Calculated properties

## W at the (114)[1-10] Σ9 STGB of bcc Mo, replacing Mo, 1.19 solute atoms per nm²
r2SCAN + Landauer transport results
remark: this method missed its lab check on pure metals' clean boundaries; the solute hardly binds there; the solute's site lies off the boundary plane; may not be converged
change in specific resistance relative to the clean grain boundary: 0.002 fΩ m²
RA product: 0.893 fΩ m²
mean electron reflectivity: 52.3 %
Landauer G/A: 0.5858 ×10¹⁵ S/m²

## Al at the Σ9 symmetric tilt GB in fcc Cu with boundary plane (221) and tilt axis [1-10], replacing Cu, 1.3 solute atoms per nm²
LAK + Landauer transport results
remark: the same calculation in r2SCAN missed its lab check on pure metals' clean boundaries; the solute hardly binds there; the solute's site lies off the boundary plane; may not be converged
change in specific resistance relative to the clean grain boundary: 0.008 fΩ m²
RA product: 0.263 fΩ m²
mean electron reflectivity: 23.0 %
Landauer G/A: 0.8757 ×10¹⁵ S/m²